{"compound": "tetragonal Sr₄CoNi₃B₄N₄", "space_group": "P4̄2m, tetragonal", "method": "r2SCAN meta-GGA", "theoretical density [g cm⁻³]": 5.44, "E_hull (compound itself excluded from the hull) [meV atom⁻¹]": 61, "cohesive energy [eV/atom]": 5.16, "DOS at the Fermi level [per eV per atom]": 0.11}
{"compound": "rhombohedral KSn₂Sb₂", "space_group": "R3̄m, rhombohedral", "system": "Hᵢ", "method": "r2SCAN meta-GGA", "E_bind (single H interstitial) [eV]": -0.23, "volume occupied by a single inserted H atom [Å³]": 9.0, "net cell magnetic moment change ΔM for one added H atom [μB]": 0.00}
{"compound": "tetragonal magnesium indium oxide", "space_group": "P4₁22, tetragonal", "method": "r2SCAN meta-GGA", "formation energy from the elements [eV/atom]": -2.15}
{"compound": "Mo2GaN", "space_group": "Cmcm", "method": "r2SCAN meta-GGA", "theoretical density [g cm⁻³]": 9.09, "E_hull (compound itself excluded from the hull) [meV atom⁻¹]": 185, "cohesive energy [eV/atom]": 4.92, "DOS at the Fermi level [per eV per atom]": 0.45}
{"compound": "hexagonal ReTcC", "space_group": "P6₃mc, hexagonal", "method": "r2SCAN meta-GGA", "formation energy from the elements [eV/atom]": -0.09}
{"compound": "Zn2OH(OH)", "space_group": "Pmn21", "method": "r2SCAN meta-GGA", "calculated E_gap [eV]": 2.72}
{"compound": "monoclinic NaCaMnV₂(PO₄)₃", "space_group": "C2/c, monoclinic", "method": "r2SCAN+U", "formation energy from the elements [eV/atom]": -2.63}
{"compound": "trigonal Mg₃Al₄As₆S₈Cl₂", "space_group": "P3̄m1, trigonal", "method": "r2SCAN+rVV10", "total magnetic moment per atom [μB/atom]": 0.00}
{"compound": "hexagonal Sr₃SiO", "space_group": "P6₃cm, hexagonal", "method": "HSE06 hybrid DFT", "total magnetic moment per atom [μB/atom]": 0.00}
{"compound": "rhombohedral GdRh₃(112̄0)", "space_group": "R3̄m, rhombohedral", "method": "r2SCAN meta-GGA", "electron work function [eV]": 4.01}
{"compound": "trigonal Na₄Sn₃GeP₄(0001)", "space_group": "P3m1, trigonal", "method": "r2SCAN+rVV10", "remark": "may be polar", "surface energy γ [J m⁻²]": 0.79}
{"compound": "triclinic KSn₃₀TcSe₃₂", "space_group": "P1, triclinic", "method": "r2SCAN+rVV10", "formation energy from the elements [eV/atom]": -0.47}
{"compound": "monoclinic Li₂HgAl₂S₅", "space_group": "Cm, monoclinic", "method": "HSE06 hybrid DFT", "calculated E_gap [eV]": 3.38}
{"compound": "CuMgZnAlS4", "space_group": "I-4", "method": "r2SCAN meta-GGA", "total magnetic moment per atom [μB/atom]": 0.00}
{"compound": "rhombohedral Ti₃VO₆", "space_group": "R3̄, rhombohedral", "method": "r2SCAN meta-GGA", "theoretical density [g cm⁻³]": 4.68, "cohesive energy [eV/atom]": 6.65, "DOS at the Fermi level [per eV per atom]": 0.202}
{"compound": "Cs2Zn3Se4", "space_group": "Ibam", "system": "(112) surface", "method": "r2SCAN+rVV10", "surface energy γ [J m⁻²]": 0.43}
{"compound": "Zr4Co7Ga", "space_group": "Amm2", "method": "r2SCAN meta-GGA", "calculated E_gap [eV]": 0.00}
{"compound": "Ti3Ag2Al4", "space_group": "P-3m1", "method": "r2SCAN meta-GGA", "theoretical density [g cm⁻³]": 5.27, "E_hull (compound itself excluded from the hull) [meV atom⁻¹]": 99, "cohesive energy [eV/atom]": 4.05, "DOS at the Fermi level [per eV per atom]": 0.59}
{"compound": "rhombohedral Ba₂YCu₂Si₂", "space_group": "R3̄m, rhombohedral", "method": "rev-vdW-DF2", "formation energy from the elements [eV/atom]": -0.47}
{"compound": "KDySiO4", "space_group": "Pnma", "method": "a fit to the RPA's screening (on r2SCAN's bands)", "range-separation parameter of the model dielectric function [Å⁻¹]": 1.39}
{"compound": "cubic Li₃B₃Te₂O₁₂(110)", "space_group": "Ia3̄d, cubic", "method": "r2SCAN meta-GGA", "surface energy γ [J m⁻²]": 1.39}
{"compound": "VRu3", "space_group": "P63/mmc", "method": "r2SCAN meta-GGA", "formation energy from the elements [eV/atom]": -0.12}
{"compound": "cubic Ni₁₆USi₇O₃₂", "space_group": "P4̄3m, cubic", "method": "r2SCAN+U", "formation energy from the elements [eV/atom]": -2.05}
{"compound": "rhombohedral CsRhGeSe₂S₂", "space_group": "R3, rhombohedral", "method": "r2SCAN meta-GGA", "theoretical density [g cm⁻³]": 4.25, "E_hull (compound itself excluded from the hull) [meV atom⁻¹]": 43, "cohesive energy [eV/atom]": 3.73}
{"compound": "tetragonal ScCo₇Ga₁₆", "space_group": "I4/mmm, tetragonal", "method": "r2SCAN meta-GGA", "calculated E_gap [eV]": 0.00}
{"compound": "orthorhombic WReSi₄", "space_group": "Cmmm, orthorhombic", "method": "r2SCAN meta-GGA", "incompressibility [GPa]": 238}
{"compound": "Hf4Zr16O37S", "space_group": "P1", "system": "neutral Zr vacancy, Zr-rich", "method": "r2SCAN meta-GGA", "formation energy [eV]": 0.60}
{"compound": "triclinic bismuth tantalate(010)", "method": "r2SCAN meta-GGA", "ionization energy [eV]": 5.79}
{"compound": "MgCdTa4O12", "space_group": "Cmmm", "system": "(110) surface", "method": "r2SCAN meta-GGA", "surface energy γ [J m⁻²]": 1.13}
{"compound": "rhombohedral SiB₃N₄(0001)", "space_group": "R3̄m, rhombohedral", "method": "r2SCAN meta-GGA", "ionization energy [eV]": 5.83}
{"compound": "cubic ReTeSe", "space_group": "F4̄3m, cubic", "method": "r2SCAN+rVV10", "theoretical density [g cm⁻³]": 9.74, "E_hull (compound itself excluded from the hull) [meV atom⁻¹]": 14}
{"compound": "orthorhombic W₁₆Mo₁₅Ru", "space_group": "Immm, orthorhombic", "method": "r2SCAN meta-GGA", "shear elastic modulus [GPa]": 141, "Young's modulus E [GPa]": 365}